Calculated properties

Calculations on intermetallic CuZr (Cm) (ε_biax = +1.2% in the (100) plane) with DFT-PBEsol yield a largest Cu–ligand distance in the first coordination shell of 3.170 Å and a perpendicular strain ε_⊥ along the (100) normal of -1.847 %. Calculations on intermetallic Ag2Cu3NiSn2 (Pm) (ε_biax = -3.6% in the (001) plane) with DFT-PBE (remark: doubtful) yield a largest Cu–ligand distance in the first coordination shell of 3.327 Å. With DFT-PBE, we obtain for Cu3CSe (Amm2) (-1.6% uniaxial strain along [010]) a largest Cu–ligand distance in the first coordination shell of 2.055 Å and a mean lateral strain ε_lat of 0.693 %. With DFT-PBEsol, we obtain for intermetallic Au3Cu4 (Imm2) (ε_biax = -1% in the (001) plane) a largest Cu–ligand distance in the first coordination shell of 2.971 Å. With DFT (r2SCAN), we obtain for intermetallic Cu4Al3 (C2/m) (ε_biax = +2% in the (001) plane) a largest Cu–ligand distance in the first coordination shell of 2.793 Å and a perpendicular strain ε_⊥ along the (001) normal of -3.390 %. Calculations on CuO2 (copper peroxide) (Cmcm) with r2SCAN+D3(BJ) yield a largest Cu–ligand distance in the first coordination shell of 1.995 Å. With DFT-PBEsol, we obtain for intermetallic CoNiCu (Imm2) (ε_biax = +3% in the (100) plane) a largest Cu–ligand distance in the first coordination shell of 2.540 Å and a perpendicular strain ε_⊥ along the (100) normal of -1.779 %. With DFT-PBE, we obtain for AgCuO (silver copper oxide) (Cmme) (+1.2% strain applied along the [001] axis) a largest Cu–ligand distance in the first coordination shell of 1.829 Å. Calculations on CuCrO2 (cuprous chromite) (C2/m) (under an applied pressure of 5 GPa) with DFT-PBEsol yield a largest Cu–ligand distance in the first coordination shell of 1.829 Å and a relative volume variation of -3.392 %. Calculations on CsAuCuCl3 (cesium gold copper chloride) (Ama2) (+1.6% strain applied along the [100] axis) with DFT-PBE yield a largest Cu–ligand distance in the first coordination shell of 2.262 Å and a mean lateral strain ε_lat of -0.326 %. Calculations on intermetallic CoCuZn4Hg4 (Cmm2) with DFT-PBE yield a largest Cu–ligand distance in the first coordination shell of 2.791 Å. Calculations on intermetallic AgCu2Sn (Pm) (+0.8% strain applied along the [010] axis) with DFT (LDA) yield a largest Cu–ligand distance in the first coordination shell of 3.085 Å and a mean lateral strain ε_lat of -0.370 %. Calculations on intermetallic CoCu2Al (Immm) (ε_biax = -0.75% in the (001) plane) with DFT-PBEsol yield a largest Cu–ligand distance in the first coordination shell of 2.889 Å and a perpendicular strain ε_⊥ along the (001) normal of 0.472 %. With DFT-PBEsol, we obtain for CuCo2InO4 (C2/m) (+2% biaxial strain in the (001) plane) a largest Cu–ligand distance in the first coordination shell of 2.102 Å and a perpendicular strain ε_⊥ along the (001) normal of -1.760 %. Calculations on AuCu3Sn4 (C2/m) (-0.8% biaxial strain in the (001) plane) with DFT-PBEsol yield a largest Cu–ligand distance in the first coordination shell of 2.771 Å and a perpendicular strain ε_⊥ along the (001) normal of 0.752 %. With DFT (LDA), we obtain for Cu2FeSnS4 (CFTS) (Fmm2) (ε_biax = +3% in the (100) plane) a largest Cu–ligand distance in the first coordination shell of 2.278 Å and a perpendicular strain ε_⊥ along the (100) normal of -2.918 %.